DFT results

monoclinic yttrium manganese sulfide Y4MnS7 in Cm by r2SCAN meta-GGA → largest spin moment within a sphere 4.35 μB
tetragonal intermetallic Zr4RhPd in P4/mmm by r2SCAN meta-GGA (remark: metallic, and in good metals electrons carry most of the heat) → bulk over shear modulus 2.77, longitudinal sound speed 4.96 km/s, transverse sound speed 2.45 km/s, mean sound speed 2.75 km/s, Debye temperature 303 K, minimum lattice thermal conductivity 0.75 W/(m K)
rhombohedral intermetallic Ca3Pd7Cu2 in R-3m by r2SCAN meta-GGA → colour CIELAB (L*) 82, colour CIELAB (a*) 0.00, colour CIELAB (b*) 7, colour CIELAB (C*) 7
rhombohedral AcCr3B4O12 in R32 by r2SCAN+U → other spins edge below the valence band top 0.20 eV, other spins edge above the conduction band bottom 0.20 eV